Simulation summary

GaOF (Pmn21) by G0W0@r²SCAN, before the exciton => calculated G0W0 band gap without excitonic effects 5.26 eV